DFT results

Q: What does LAK on r²SCAN geometries give for an O atom (bonded to 1 In, 1 Ga and 2 Zn; 3.29 Å from the defect) at an O vacancy holding two H (charge +2; as one H on metal and a hydroxyl; the missing O was bonded to 2 Ga and 1 Zn; nearest metals Ga at 1.8 Å, Ga at 1.9 Å, Zn at 2.5 Å, Zn at 3.9 Å and Ga at 3.9 Å) in InGaZnO$_4$ in the amorphous phase (remark: such values missed their lab check; a learned potential made the glass)?
A: The ¹⁷O quadrupole coupling C_Q (eQV_zz/h) is 3.47 MHz.